MoCp(CO)2(NO) adsorbed on Mo(110) precovered with 4.6 O per nm², A = 1.75 nm²; rev-vdW-DF2; length of the longest C-O bond within the adsorbed species 1.36 Å; d(Mo–N) in the adsorbate 2.00 Å; d(N–O) in the adsorbate 1.46 Å